a 4-layer stack of MoSi2N4 in AbBcBbA CaAbAaC AbBcBbA BcCaCcB stacking (sites lettered from the bottom, anions in capitals) was studied in DFT (LDA) (remark: not checked against measurements; the LDA lacks long-range dispersion), where its layer-layer binding energy per vdW interface equals 9.08 meV/Å².

K migration by the vacancy mechanism in VN (P-6m2) (on V's site, paired with a vacancy of V) was studied in optB86b-vdW on r2SCAN geometries (remark: the same calculation in r2SCAN missed its lab check; a structure wasn't relaxed in its final electronic state), where its E_a for diffusion at constant c_v equals 1.78 eV.

An O atom (bonded to 1 Ga and 3 Zn; 3.66 Å from the defect) at interstitial H (charge -1; as a hydroxyl; nearest metals Zn at 2.5 Å, Zn at 2.5 Å, Zn at 2.6 Å, Zn at 2.6 Å and Zn at 2.9 Å) in amorphous Ga-Zn oxide (Ga:Zn = 1:5) was studied in DFT (r2SCAN) (remark: not checked against measurements; a learned potential made the glass; it may ionize in a larger cell; metals trap two of the electrons, and in HSE06 such forms are almost never as stable as charge +1; includes a lasting rearrangement of the glass; without the cell's charged background, about 0.2 eV higher per unit of positive charge; with the core hole its sign may differ), where its O 1s binding energy shift in the initial-state approximation, relative to the O mean in the pristine film equals 0.36 eV and its change in the atom's initial-state O 1s binding energy on introducing the defect equals 0.00 eV.

Ta_Hf in HfZrO4 (HZO) (P21, no. 4) (alloy with ordered site occupancies) was studied in hybrid DFT (HSE06) (remark: a further charge may be stable; the carriers may be the host's own; a charge may not be stable; this method missed its lab check), where its lower limit of the stable charge states equals -5 e.

Within CCSD(T) with measured sublimation enthalpies and rev-vdW-DF2's formation energy of the solid, the reaction 2 Ru(Me-amd)2(CO)2(g) + 6 SiH3Cl(g) → Ru2Si3(s) + 4 CH3NCCH2(g) + 3 SiCl2(g) + 4 HCN(g) + 4 CO(g) + 15 H2(g) (Me-amd: N,N'-dimethylacetamidinate) is found to have a Δ_rH(298 K) of 14.71 eV.

Within transition-state theory on r2SCAN+rVV10, the reaction O-SiHCl2* + NH3 → O-SiCl2(NH2)* + H2 (co-reactant's ligand exchange; following O-H* + SiHCl3 → O-SiHCl2* + HCl; the grafted Si is bonded to one O of the surface) on hydroxylated α-cristobalite SiO2(101) (single silanols, 4.9 OH/nm²) (1.63 nm² supercell) (remark: this method missed its lab check on barriers) is found to have a log10 of the rate constant (s⁻¹) for reaction from the adsorbed state at 300 °C of 0.8 and a log10 of the rate constant (s⁻¹) for reaction from the adsorbed state at 400 °C of 2.4.

Within harmonic transition-state theory on r2SCAN+rVV10//rev-vdW-DF2, dissociation of adsorbed SiH2I2 into SiH2I* and I* on Si-terminated NbSi2(10-12) bearing 7.8 CH3O per nm² (surface cell area 1.53 nm²) (remark: the same calculation in rev-vdW-DF2 missed its lab check on clean surfaces' barriers; the surface itself rearranges; it may split as it lands; the saddle has no imaginary mode on a rigid slab; the layer rearranges into a higher form than its reference, and a lower one may exist) is found to have a log10(k_1/s⁻¹), forward step, T = 200 °C of -19.0, a log10(k_1/s⁻¹), forward step, T = 300 °C of -13.8 and a log10(k_1/s⁻¹), forward step, T = 400 °C of -10.1.

Within r2SCAN with HSE06 band edges, Fe_Ga in luzonite-type AlAs4Ga3 (alloy with ordered site occupancies) (remark: less sure for a partly filled d or f shell; this method missed its lab check) is found to have a charge-state transition level (0/1-) referenced to the VBM of 0.78 eV and a charge-state transition level (0/1-) under the CBM of 0.89 eV.

the elementary step CH3OH* → CH3O* + H* on O-covered Mo(110) with 8.0 preadsorbed O atoms per nm² (surface cell area 1.12 nm²) was studied in harmonic transition-state theory on RPBE//rev-vdW-DF2, where its log10(k_1/s⁻¹), forward step, T = 200 °C equals 6.8, its log10(k_1/s⁻¹), forward step, T = 300 °C equals 8.0, its log10(k_1/s⁻¹), forward step, T = 400 °C equals 8.8 and its log10 of the reverse rate constant in s⁻¹ at 300 °C, per site at unit coverages equals -0.9.

Within r2SCAN ΔSCF on HSE06 geometries, a Zn atom (bonded to 4 O at 1.92 to 2.21 Å; 2.6 Å from the defect's centre; 6.2 Å into the amorphous InGaZnO4 from the interface) at an O vacancy with added F (charge +1; 6.4 Å into the amorphous InGaZnO4 from the interface) in a stack of all-amorphous SiO2-on-InGaZnO4 stack (remark: atoms' shifts narrowly missed their lab check; one small model of the interface) is found to have a ΔE_B(Zn 2p) referenced to the average line position inside the a-InGaZnO4 layer without the defect of 0.17 eV.

Within ωB97X-D3(BJ), gaseous Sc(NHMe)3⁺ (doublet, cation of: tris(methylamido)scandium) is found to have a min. Sc-N distance (centre to ligand) of 1.928 Å, a longest centre–ligand distance r_max(Sc–N) of 2.270 Å, a smallest N–Sc–N valence angle of 108 degrees and a widest angle at scandium between two Sc–N bonds of 123 degrees.

P migration by the interstitial mechanism in NiSi (Pnma) (at rest P takes a site of Si and pushes that atom out) was studied in PBEsol on rescaled r2SCAN geometries (remark: not checked against measurements; the lowest interstitial has a host atom off its site, which may take a high barrier to reach; in the undisturbed crystal it would dissolve less, bind to vacancies much more strongly and perhaps move faster; reaching this path from the most stable site may cost more), where its E_m along [010] (no ZPE) equals 1.40 eV and its ZPE-corrected migration barrier in the [010] direction (ZPE from r2SCAN) equals 1.39 eV.

the reaction Ni(CH2CHCH)* → Ni* + CH2CHCH* on Al-terminated Ni2Al3(10-11) was studied in harmonic transition-state theory on rev-vdW-DF2 (remark: this method missed its lab check on barriers), where its log10(k_1/s⁻¹), forward step, T = 200 °C equals 7.4, its log10(k_1/s⁻¹), forward step, T = 300 °C equals 8.3, its log10(k_1/s⁻¹), forward step, T = 400 °C equals 9.0 and its log10 of the reverse rate constant in s⁻¹ at 300 °C, per site at unit coverages equals 9.9.

The Cd_Ga-V_P complex in GaP (gallium phosphide) (charge -2, atom: Ga with 3 P at 2.41 to 2.51 Å and 1 Cd at 2.74 Å, 2.1 Å from the defect) was studied in PBEsol ΔSCF on r2SCAN geometries (remark: such values missed their lab check, which had only other elements; one k-point can split like atoms by about 0.3 eV), where its ΔBE(Ga 2p) vs. defect-free bulk equals -1.19 eV.

Within DD-PBE0 on HSE06 geometries, the Li_Ga-Mn_Ga complex in GaN (gallium nitride) (charge -2, spin 2, about Cs symmetry, nucleus: Ga with 4 N at 1.89 to 1.96 Å, 3.15 Å from the atom with the most spin, mean of 2 alike) is found to have an e²qQ/h for ⁶⁹Ga of -15.5 MHz and a net unpaired spin inside the atomic Voronoi polyhedron of 0.016 electrons.

Within DD-PBE0 on HSE06 geometries, the Bi_Si-Pt_Si complex in Si (silicon) (charge 0, spin 1/2, about Cs symmetry, nucleus: Si with 4 Si at 2.34 to 2.36 Å, 3.61 Å from the atom with the most spin, mean of 2 alike) (remark: the ground state is unsure; the isotropic part lacks core polarization) is found to have a ²⁹Si Fermi contact term of -12.8 MHz and an anisotropic ²⁹Si hyperfine constant b (A∥ = a + 2b) of -2.31 MHz.